With r2SCAN+SOC, we obtain for BiCa2P2SbSr2Zn2 (Cm) an energy of formation of -1.01 eV per atom.
With r2SCAN+D3(BJ), we obtain for Ag2Na4ORb2S3 (Pm) (remark: doubtful) a hole mass (harmonic mean over directions) of 8.043 m_e.
With TM, we obtain for AsSc2Te (P63/mmc) a volume of 22.4 Å³ per atom.
With MACE-MPA-0 (machine-learned potential), we obtain for Ac2ClNO (P3m1) a volume of 24.0 Å³ per atom.
Calculations on AgCu3In (Cm) with PBEsol yield a volume of 14.3 Å³ per atom.
Calculations on CuIr2Rh2 (Cm) (at 10 GPa) with PET-OMAD-S (machine-learned potential) yield a lowest optical phonon at the zone centre (negative if imaginary) of 160.1 cm⁻¹.
With r2SCAN+D3(BJ), we obtain for Ga3Ru2 (I4/mmm) a density of states within about 0.2 eV of the Fermi level of 0.376 states/eV per atom.
Calculations on Br2ClCsIn2 (I4/mmm) with PBEsol yield an energy of formation of -1.11 eV per atom.
With PBEsol, we obtain for Hf2NbCN2 (Imm2) a lowest optical phonon at the zone centre (negative if imaginary) of 132.6 cm⁻¹, an electron-phonon coupling constant λ of 0.815 and an electrons' mean free path at 300 K of 3.684 nm.
Calculations on Ag2As2BaCa (P-3m1) with LDA+SOC yield a volume of 23.0 Å³ per atom.
Calculations on Ra2SrBr6 (P-62m) with r2SCAN yield a mean electron mass of 0.45 electron masses.
With PET-OMAD-S (machine-learned potential), we obtain for NSc3Zn (Pm-3m) (remark: without LO-TO splitting) a top optical phonon of 494 cm⁻¹.